Simulation summary

Task: estimate the ωB97X-D3(BJ) result for gaseous SnH3(OH)⁻ (doublet, anion of: trihydrido(hydroxo)tin) (remark: the ion is at best metastable).
Answer: maximum Hirshfeld spin population (α − β) of one monoatomic hydrogen ligand on the central tin 0.18 and Hirshfeld spin population of the OH ligand 0.22